Simulation summary

r2SCAN ΔSCF predicts that an In atom (with a share of the trapped electrons; neighbours O at 2.13, 2.17 and 2.20 Å; nearest metal Zn at 2.58 Å; 2.58 Å from the defect) at interstitial H (charge -1; as a hydroxyl; nearest metals Ga at 2.4 Å, Zn at 2.5 Å, Zn at 2.5 Å, In at 2.6 Å and In at 3.1 Å) in a-InGaZnO4 (low density, 5.24 g/cc) (remark: not checked against measurements; a learned potential made the glass; metals trap two of the electrons, and in HSE06 such forms are almost never as stable as charge +1; includes a lasting rearrangement of the glass; without the cell's charged background, about 0.2 eV higher per unit of positive charge) has a core-electron binding energy shift ΔCEBE of In 3d from the In mean in the defect-free film of -0.29 eV.